Computed values

Q: What does GGA-PBE give for Pb2HfTiO6 (Pmm2) (remark: doubtful)?
A: The hole effective mass (harmonic mean over directions) is 0.560 mₑ.

Q: What does PET-OMat-S (machine-learned potential) give for In₆Al₂N₇P (Cm) (remark: without LO-TO splitting)?
A: The highest optical phonon frequency at Γ is 704 cm^-1.

Q: What does PET-OMAD-S (machine-learned potential) give for K4AgInH8 (Cmmm)?
A: The E_f is 0.01 eV/atom.

Task: estimate the rSCAN result for Cu2In2SSe3 (C2) (remark: doubtful: the gap is so narrow that the bands may be inverted).
Answer: hole effective mass (harmonic mean over directions) 0.624 mₑ